First-principles data

Task: estimate the DFT-r2SCAN result for an O atom (bonded to 2 In and 2 Ga at 1.91 to 2.58 Å) in amorphous In-Ga oxide (In:Ga = 1:2) (defect-free, quenched sample 4) (remark: such values missed their lab check; a learned potential made the glass).
Answer: ¹⁷O quadrupolar coupling constant C_Q 3.10 MHz and quadrupolar asymmetry parameter η<sub>Q</sub> 0.05